We ran r2SCAN on HgMg2S3 (Cm) and found that its frequency of the highest optical mode at Γ in the computed cell is 363.6 cm⁻¹.

When Be2Ge2P3As (C2, No. 5) is calculated with DD-r2SCANH, the calculated lowest direct bandgap is 1.889 eV.

When NaGaSnO4 (I-4) is calculated with r2SCAN, the conduction-band effective mass is 0.41 m_e.

We ran SevenNet-0 (machine-learned potential) on GaHf2Sb3 (P-4m2, No. 115) (at p = 3 GPa) and found that its min. optical phonon freq. at Γ (imag. as negative) is 53.58 cm⁻¹.